| Compound | Symmetry | Functional | Bulk modulus [GPa] |
|---|---|---|---|
| CsIn11Ni9Rb | P-3m1 | r2SCAN+rVV10 | 43 |
| ordered AgInSe1.5S0.5 | C2 | r2SCAN+rVV10 | 36 |
| BClH4Na2 | I4_1/a | r2SCAN+rVV10 | 27 |
| CO2Sc3 | C2/c | GGA-PBEsol | 184 |
| Al2GeMgSb4 | I-42m | r2SCAN+rVV10 | 52 |
| Ni13Si3 | Im-3m | r²SCAN | 233 |
| Cu4NaNi20Ta4Te4 | P4/mmm | r²SCAN | 66 |
| Ag2Ba6Hf3Li4O24Sc6Sr6Te6 | Immm | r²SCAN | 89 |
| Bi6CsHf15N12 | P-31m | GGA-PBEsol | 75 |
| HoTe2Tl | R-3m | r2SCAN+rVV10 | 37 |
| CdCuGeLiS4 | Pna2_1 | r²SCAN | 55 |
| sodium cyanamide (Na2CN2) | C2/m | r²SCAN | 47 |